DFT-r2SCAN run on As2In6P4SbSn [C2, No. 5], close pair (remark: doubtful: the reference from which the result counts may be unsound) finished: binding energy E_b of the defect pair (negative for attraction) = -0.098 eV
MACE-MPA-0 (machine-learned potential) run on Ti2AgCu3 [P3m1], (11-20) surface, 6.7 Å film finished: surface energy σ = 1.18 J/m²
DFT-r2SCAN run on F6MoSr [I4/m, No. 87], (1 1 0) facet, 8.7 Å film finished: calculated band gap = 0.52 eV
PBEsol+DMFT run on CsLi3Nb4S12 [Im-3, No. 204] finished: largest persistent d-electron local moment in the paramagnet = 0.031 Bohr magnetons, largest instantaneous d-shell magnetic moment = 1.652 Bohr magnetons